DFT results

r2SCAN meta-GGA run on underdense amorphous InGaZnO4 of density 4.75 g/cm³, Zn atom (neighbours O at 1.78, 1.79 and 2.34 Å; nearest metal In at 2.96 Å; 2.69 Å from the defect) at an O vacancy (charge +1; the missing O was bonded to 2 In and 1 Zn; nearest metals In at 2.0 Å, In at 2.5 Å, Zn at 2.7 Å, Ga at 3.3 Å and In at 3.6 Å) (remark: a learned potential made the glass; this form is never the stable one in HSE06) finished: s contribution to the local spin moment in the PAW sphere = -0.007 electrons, atomic p spin population (PAW sphere) = 0.008 electrons, d-orbital spin population in the atom's PAW sphere = 0.027 electrons
LAK on r²SCAN geometries run on amorphous 1:3:6 indium-gallium-zinc oxide, Zn atom (neighbours O at 1.88, 1.88 and 1.90 Å; nearest metal Zn at 2.80 Å; 1.69 Å from the defect) at an O vacancy holding one H (charge 0; as H on metal; the missing O was bonded to 1 Ga and 3 Zn; nearest metals Zn at 1.6 Å, Zn at 1.7 Å, Zn at 1.8 Å, Zn at 3.5 Å and Zn at 3.5 Å) (remark: a learned potential made the glass; this form is never the stable one in HSE06) finished: s contribution to the local spin moment in the PAW sphere = -0.005 electrons, atomic p spin population (PAW sphere) = 0.005 electrons, d-orbital spin population in the atom's PAW sphere = 0.016 electrons
HSE06 on r²SCAN geometries run on amorphous gallium zinc oxide with an atomic Ga:Zn ratio of 5:1, O atom (neighbours Ga at 1.86 Å (which has 5 O), Zn at 1.89 Å (3 O), Zn at 1.99 Å (4 O), Zn at 2.40 Å (4 O); 2.38 Å from the defect) at an O vacancy holding two H (charge +1; as two H on metals; the missing O was bonded to 2 Ga and 2 Zn; nearest metals Ga at 2.0 Å, Zn at 2.0 Å, Zn at 2.3 Å, Ga at 2.4 Å and Ga at 3.3 Å) (remark: a learned potential made the glass; this form is never the stable one in HSE06) finished: s contribution to the local spin moment in the PAW sphere = 0.005 electrons, atomic p spin population (PAW sphere) = 0.171 electrons